Simulation summary

Q: What does transition-state theory on HSE06-D3(BJ)//r2SCAN+rVV10 with a ωB97M-V cluster correction give for the etch step (*O)3SiF + H2O(g) → (*O)2SiF(OH) + *OH (H2O breaking the Si-O back bond) on a-SiO2 with 4.1 F atoms/nm² (at the Si atom initially bonded to one F (1.56 Å) and three O (1.61, 1.62, 1.64 Å), 1.62 Å bond cleaved, 1.45 nm² surface cell) (remark: r2SCAN+rVV10 missed its lab check on barriers; one patch of a glass that a learned potential made; one site of one small amorphous model; the surface is metastable, as it has a lower form)?
A: The log10 of the reaction rate per free site in s⁻¹ from the gas phase at 1 Torr and 25 °C is -15.2, the log10 of the reaction rate per free site in s⁻¹ from the gas phase at 1 Torr and 250 °C is -7.9, the log10 of the reaction rate per free site in s⁻¹ from the gas phase at 1 Torr and 600 °C is -3.9, the log₁₀ of the surface reaction rate constant k (s⁻¹) from the adsorbed state at 25 °C is -8.8 and the log₁₀ of the surface reaction rate constant k (s⁻¹) from the adsorbed state at 250 °C is -0.2.